- MgRhIn<sub>2</sub> in Fm-3m: DFT-r2SCAN average interband ε<sub>2</sub> from 800 to 2500 nm 17.4, mean absorption cross section per unit volume of a small sphere in water at wavelengths from 700 to 1350 nm 7.3 μm² per μm³, mean absorption cross section per unit volume of a small sphere in water at wavelengths from 400 to 700 nm 18.4 μm² per μm³
- TaC in P63/mmc: r2SCAN+rVV10 average interband ε<sub>2</sub> from 800 to 2500 nm 69.7, mean absorption cross section per unit volume of a small sphere in water at wavelengths from 700 to 1350 nm 3.3 μm² per μm³, mean absorption cross section per unit volume of a small sphere in water at wavelengths from 400 to 700 nm 24.7 μm² per μm³
- Ni<sub>2</sub>Ir<sub>2</sub>Cu in C2/m: r2SCAN+rVV10 average interband ε<sub>2</sub> from 800 to 2500 nm 64.8, mean absorption cross section per unit volume of a small sphere in water at wavelengths from 700 to 1350 nm 2.7 μm² per μm³, mean absorption cross section per unit volume of a small sphere in water at wavelengths from 400 to 700 nm 9.1 μm² per μm³
- MgBi<sub>2</sub>O in Pmna: DFT-r2SCAN average interband ε<sub>2</sub> from 800 to 2500 nm 93.4, mean absorption cross section per unit volume of a small sphere in water at wavelengths from 700 to 1350 nm 1.0 μm² per μm³, mean absorption cross section per unit volume of a small sphere in water at wavelengths from 400 to 700 nm 4.7 μm² per μm³
- NiPd<sub>4</sub>In<sub>5</sub> in P4/mmm: DFT-r2SCAN average interband ε<sub>2</sub> from 800 to 2500 nm 3.5, mean absorption cross section per unit volume of a small sphere in water at wavelengths from 700 to 1350 nm 6.8 μm² per μm³, mean absorption cross section per unit volume of a small sphere in water at wavelengths from 400 to 700 nm 24.9 μm² per μm³
- LuPtSn in F-43m: DFT-r2SCAN average interband ε<sub>2</sub> from 800 to 2500 nm 11.7, mean absorption cross section per unit volume of a small sphere in water at wavelengths from 700 to 1350 nm 16.1 μm² per μm³, mean absorption cross section per unit volume of a small sphere in water at wavelengths from 400 to 700 nm 9.7 μm² per μm³
- LaPt in Cmcm: DFT-r2SCAN average interband ε<sub>2</sub> from 800 to 2500 nm 14.4, mean absorption cross section per unit volume of a small sphere in water at wavelengths from 700 to 1350 nm 10.5 μm² per μm³, mean absorption cross section per unit volume of a small sphere in water at wavelengths from 400 to 700 nm 13.6 μm² per μm³
- C54 titanium digermanide in Fddd: DFT-r2SCAN average interband ε<sub>2</sub> from 800 to 2500 nm 33.1, mean absorption cross section per unit volume of a small sphere in water at wavelengths from 700 to 1350 nm 4.9 μm² per μm³, mean absorption cross section per unit volume of a small sphere in water at wavelengths from 400 to 700 nm 9.8 μm² per μm³
- Ag<sub>3</sub>In<sub>8</sub>Ga in P422: DFT-r2SCAN average interband ε<sub>2</sub> from 800 to 2500 nm 81.9, mean absorption cross section per unit volume of a small sphere in water at wavelengths from 700 to 1350 nm 1.4 μm² per μm³, mean absorption cross section per unit volume of a small sphere in water at wavelengths from 400 to 700 nm 6.2 μm² per μm³
- SrLaFeMoO6 in P21, wavelength: 633, thickness: 10: DFT-r2SCAN average interband ε<sub>2</sub> from 800 to 2500 nm 8.7
- BiSn<sub>3</sub>Te<sub>2</sub> in P-3m1: r2SCAN+rVV10 average interband ε<sub>2</sub> from 800 to 2500 nm 56.6, mean absorption cross section per unit volume of a small sphere in water at wavelengths from 700 to 1350 nm 2.9 μm² per μm³, mean absorption cross section per unit volume of a small sphere in water at wavelengths from 400 to 700 nm 13.9 μm² per μm³
- Rh<sub>2</sub>Ir in I4<sub>1</sub>/amd: DFT-r2SCAN average interband ε<sub>2</sub> from 800 to 2500 nm 63.8, mean absorption cross section per unit volume of a small sphere in water at wavelengths from 700 to 1350 nm 1.6 μm² per μm³, mean absorption cross section per unit volume of a small sphere in water at wavelengths from 400 to 700 nm 6.3 μm² per μm³
- Ca<sub>2</sub>LaIr in Pnma: DFT-r2SCAN average interband ε<sub>2</sub> from 800 to 2500 nm 31.3, mean absorption cross section per unit volume of a small sphere in water at wavelengths from 700 to 1350 nm 7.0 μm² per μm³, mean absorption cross section per unit volume of a small sphere in water at wavelengths from 400 to 700 nm 23.3 μm² per μm³
- Zr2NTe2 in P-3m1: DFT-r2SCAN average interband ε<sub>2</sub> from 800 to 2500 nm 21.4, mean absorption cross section per unit volume of a small sphere in water at wavelengths from 700 to 1350 nm 5.2 μm² per μm³, mean absorption cross section per unit volume of a small sphere in water at wavelengths from 400 to 700 nm 17.2 μm² per μm³
- elemental gallium (Ga) in P4<sub>2</sub>/mnm: DFT-r2SCAN average interband ε<sub>2</sub> from 800 to 2500 nm 64.6, mean absorption cross section per unit volume of a small sphere in water at wavelengths from 700 to 1350 nm 1.6 μm² per μm³, mean absorption cross section per unit volume of a small sphere in water at wavelengths from 400 to 700 nm 6.9 μm² per μm³
- In<sub>6</sub>Ga in P4/mmm: DFT-r2SCAN average interband ε<sub>2</sub> from 800 to 2500 nm 88.4, mean absorption cross section per unit volume of a small sphere in water at wavelengths from 700 to 1350 nm 1.0 μm² per μm³, mean absorption cross section per unit volume of a small sphere in water at wavelengths from 400 to 700 nm 4.4 μm² per μm³